CaCr4Au (P21/m) by PBE -> a 4.243 Å, length of lattice vector b 5.884 Å, cell length c 8.079 Å, interaxial angle β in the conventional cell 102.9 degrees